a shorted capacitor of polar (Pca21) Hf0.5Zr0.5O2 (111) between Rh(111) electrodes, 6 cation planes thick, ordered alloy, fcc Rh strained to fit the film, abrupt single-domain model, polarization counted from cubic fluorite, with 1/2 O removed for each outermost cation at its top interface, polarized away from the top interface
functional: PBEsol with a finer k-mesh on r2SCAN+rVV10 geometries
remark: not checked against measurements; includes any change in the interface's reconstruction
ΔE vs. stoichiometric interface (ref. O2, 0 K, no correction): 3.09 eV per O removed